First-principles data

r2SCAN gives a (001) film of SrZn (about 12 Å thick, with Hg for the outermost Zn) a density of electronic states g(E) within roughly 0.2 eV on either side of the Fermi level of 0.847 states/eV per atom. LDA gives CsNiBr3 (space group P63/mmc) a max. atomic spin moment ms of 1.321 μB. PBEsol predicts that monoclinic ZrAg2Sr2Se4S (space group Cm, #8) has a ΔHf of -1.25 eV atom⁻¹. r2SCAN+D4 predicts that a (100) slab of orthorhombic ZnMg2S2Se (space group Cmc21, #36) (slab thickness = 6.0 Å) has an ionization energy of 5.93 eV.